Calculated properties

Within r2SCAN, NiCu2Zn in C2/m is found to have a reflectance at 450 nm of 56 %, a reflectance at 550 nm of 61 %, a reflectance at 633 nm of 63 % and a reflectance at 650 nm of 64 %.
ordered YTe0.8Se0.2 in I4/mmm, tetragonal was studied in r2SCAN+rVV10, where its reflectance at 450 nm equals 17 %, its reflectance at 550 nm equals 24 %, its reflectance at 633 nm equals 45 % and its reflectance at 650 nm equals 48 %.
Within r2SCAN, HfNiCuIn in F-43m, cubic is found to have a reflectance at 450 nm of 39 %, a reflectance at 550 nm of 38 %, a reflectance at 633 nm of 49 % and a reflectance at 650 nm of 52 %.
LaAg3Si2 in C2/m, monoclinic was studied in r2SCAN, where its reflectance at 450 nm equals 49 %, its reflectance at 550 nm equals 46 %, its reflectance at 633 nm equals 46 % and its reflectance at 650 nm equals 46 %.
Within r2SCAN, Y3Zn2In9 in Immm is found to have a reflectance at 450 nm of 66 %, a reflectance at 550 nm of 65 %, a reflectance at 633 nm of 65 % and a reflectance at 650 nm of 66 %.
Co7Ni2 in P-31m, trigonal was studied in r2SCAN, where its reflectance at 450 nm equals 59 %, its reflectance at 550 nm equals 61 %, its reflectance at 633 nm equals 67 % and its reflectance at 650 nm equals 68 %.
Within r2SCAN, LaPt2Si in Cmcm, orthorhombic is found to have a reflectance at 450 nm of 39 %, a reflectance at 550 nm of 39 %, a reflectance at 633 nm of 46 % and a reflectance at 650 nm of 45 %.
VMoCr2 in Fm-3m, cubic was studied in r2SCAN, where its reflectance at 450 nm equals 59 %, its reflectance at 550 nm equals 61 %, its reflectance at 633 nm equals 57 % and its reflectance at 650 nm equals 56 %.
Within r2SCAN, Ti5PtSb3 in P63/mcm is found to have a reflectance at 450 nm of 42 %, a reflectance at 550 nm of 49 %, a reflectance at 633 nm of 51 % and a reflectance at 650 nm of 53 %.
SrMg3Zn3 in P6_3/m, hexagonal was studied in r2SCAN, where its reflectance at 450 nm equals 74 %, its reflectance at 550 nm equals 75 %, its reflectance at 633 nm equals 76 % and its reflectance at 650 nm equals 75 %.
dhcp FeH in P6_3/mmc, hexagonal was studied in r2SCAN, where its reflectance at 450 nm equals 52 %, its reflectance at 550 nm equals 50 %, its reflectance at 633 nm equals 51 % and its reflectance at 650 nm equals 51 %.
LaRu2Ga5 in Immm, orthorhombic was studied in r2SCAN, where its reflectance at 450 nm equals 43 %, its reflectance at 550 nm equals 51 %, its reflectance at 633 nm equals 55 % and its reflectance at 650 nm equals 55 %.